Computed values

[HSE06+D3] chalcopyrite cadmium germanium arsenide [#122]: mean atomic volume = 24.2 Å^3/atom
[r2SCAN+rVV10] KGeCl3 [Pna21]: total magnetic moment per atom = 0.00 μ_B/atom